Simulation summary

Rh<sub>4</sub>Pt<sub>5</sub>, thin film exposing the (110) face, slab thickness ca. 12 Å, Miller indices {100} in the underlying cubic lattice, Ir substitution at the outermost Pt positions
functional: DFT-LDA
vacuum work function: 5.55 eV

NbIr, thin film exposing the (101) face, thickness ≈ 9 Å, V substituted for the outermost Nb
functional: vdW-DF2
vacuum work function: 4.33 eV

Sc<sub>2</sub>Au<sub>2</sub>Zn<sub>3</sub>, thin film exposing the (100) face, thickness ≈ 9 Å, indices referred to the ordered cell
functional: DFT (PBEsol)
vacuum work function: 3.72 eV

Tl<sub>2</sub>CdGeS<sub>4</sub> (0 0 1) (space group #121), thickness t = 9.7 Å
functional: DFT (PBEsol)
vacuum work function: 5.40 eV

YRhSb (1 1 0) (space group #216), thickness t = 11.4 Å
functional: r2SCAN meta-GGA
vacuum work function: 3.60 eV

GeSbTe<sub>3</sub>, Pb atom occupying a Sb lattice site in a sheet, on 1 of 8 sublattice sites
functional: r2SCAN+SOC
vacuum work function: 5.02 eV

Mo<sub>2</sub>GaC MAX phase (10-10) (space group #194), thickness t = 5.3 Å
functional: HISS
vacuum work function: 4.57 eV

IrNi<sub>2</sub> (0 0 1) (space group #139), thickness t = 20.6 Å
functional: r2SCAN+rVV10
vacuum work function: 4.91 eV